{"compound": "ZrNbGa", "space_group": "I4/mmm, no. 139", "system": "(1 0 0) surface, 3.8 Å thick layer", "method": "DFT (PBEsol)", "work function [eV]": 3.9}
{"compound": "YbCuSb2", "system": "thin (100)-oriented layer, approximately 13 Å thick", "method": "MS-B86bl", "work function [eV]": 3.7}
{"compound": "ordered RuGe0.5Sn0.5", "space_group": "P4/mmm, no. 123", "system": "(1 1 0) surface, 6.5 Å thick layer", "method": "v2-sregTM", "work function [eV]": 4.7}
{"compound": "Pd4AuSn", "space_group": "C2/m, no. 12", "system": "(1 0 0) surface, 16.7 Å thick layer", "method": "HSE06 hybrid DFT", "work function [eV]": 4.5}